DFT results

Task: estimate the r2SCAN+D3(BJ)-ATM result for a freestanding sheet of V₂Pt₃S₃Se₇ [Cm, #8] (1L) (remark: doubtful).
Answer: electron affinity χ 5.1 eV

Q: What does DFT (r2SCAN) give for the (11-20) face of TlCoBiCl₆ [P312, #149] (film thickness 10.0 Å) (remark: doubtful: the cell isn't fully relaxed)?
A: The electron affinity χ is 5.0 eV.

Q: What does hybrid DFT (HSE06) give for a neutral vacant Br site in a sheet of YFBr₂ (36-site supercell) (remark: doubtful)?
A: The electron affinity χ is 3.2 eV.

Q: What does DFT (r2SCAN) give for the (11-20) face of ordered Hg₀.₈Zn₀.₂Se₀.₄Te₀.₆ [R3m, #160] (film thickness 6.6 Å)?
A: The electron affinity χ is 4.2 eV.

Task: estimate the HISS result for a (11-20)-cut slab of RbScS₂ (≈10-Å-thick layer).
Answer: electron affinity χ 1.9 eV

Q: What does N12 give for a freestanding sheet of HfSnPtS₆?
A: The electron affinity χ is 4.8 eV.

Task: estimate the DFT (PBEsol) result for the (110) face of Cs₄TlCl₅ [I4, #79] (film thickness 22.7 Å).
Answer: electron affinity χ 0.8 eV

Task: estimate the r2SCAN+D4 result for the (100) face of ordered Cd₀.₂Hg₀.₈Se₀.₄Te₀.₆ [I-4m2, #119] (film thickness 9.0 Å).
Answer: electron affinity χ 4.5 eV

Task: estimate the GAM result for the (100) face of rubidium difluoroiodate [Pca2₁, #29] (film thickness 12.7 Å).
Answer: electron affinity χ 1.7 eV

Task: estimate the r2SCAN+rVV10 result for the (001) face of Pb₄CdS₅ [I4/m, #87] (film thickness 5.9 Å).
Answer: electron affinity χ 2.7 eV

Q: What does r2SCAN+rVV10 give for the (010) face of double perovskite Sr₂ScSbO₆ [P2₁/c, #14] (film thickness 8.5 Å)?
A: The electron affinity χ is 3.6 eV.

Q: What does HSE03 give for the (11-20) face of Pb₂CdSn₂S₅ [R-3m, #166] (film thickness 4.1 Å)?
A: The electron affinity χ is 3.1 eV.